| crystal | symmetry | case | functional | result |
|---|---|---|---|---|
| tetragonal Al2CuPt2CoMo2 | P-4m2 | in the unit cell of Ti2CoPt2CuAl2 | r²SCAN | density of states within about 0.2 eV of the Fermi energy 0.610 states/eV per atom; spin polarization P close to the Fermi level 61.29 %; maximum local spin moment 1.799 Bohr magnetons |
| tetragonal Bi2Zn2Ba | I4/mmm | uniaxial ε_[110] = +1.5%, ε⊥ = 0 | BEEF-vdW | density of states within about 0.2 eV of the Fermi energy 0.288 states/eV per atom; uniaxial stress (+ tensile, − compressive) 0.667 GPa |
| tetragonal MoZr4N4 | I4/m | (001) biaxial strain, ε = +0.75% | MS-PBEl | density of states within about 0.2 eV of the Fermi energy 0.244 states/eV per atom; energy relative to the unstrained structure 2.231 meV atom⁻¹; half-trace of the in-plane stress tensor (compression negative) 4.121 GPa |
| monoclinic niobium(IV) telluride | C2/m | uniaxial [010] strain of +2.25% | LDA | density of states within about 0.2 eV of the Fermi energy 0.452 states/eV per atom; energy relative to the unstrained structure 3.715 meV atom⁻¹; uniaxial stress (+ tensile, − compressive) 2.148 GPa |